r2SCAN-D4//ωB97X-D3(BJ) gives the gas-phase dissociation CH2BrI → CH2Br + I (remark: not checked against measurements) a bond dissociation energy at 0 K of 1.98 eV.